First-principles data

DFT-r2SCAN predicts that an O atom (neighbours Ga at 1.85 Å (which has 3 O), Zn at 2.02 Å (4 O), In at 2.20 Å (5 O), Zn at 2.29 Å (4 O); 2.61 Å from the defect) at an O vacancy (charge +1; the missing O was bonded to 1 In, 1 Ga and 1 Zn; nearest metals Ga at 1.9 Å, Zn at 2.3 Å, In at 2.5 Å, Zn at 3.2 Å and In at 3.4 Å) in non-crystalline InGaZnO₄ (remark: not checked against measurements; a learned potential made the glass; it may ionize in a larger cell; this form is never the stable one in HSE06) has a Fermi contact coupling A_iso of ¹⁷O of -76.0 MHz, a smallest-magnitude principal value of the ¹⁷O hyperfine tensor of -66.0 MHz, a principal value of A(¹⁷O) with the second-largest magnitude of -67.0 MHz and a largest-magnitude principal value of the ¹⁷O hyperfine tensor of -94.0 MHz.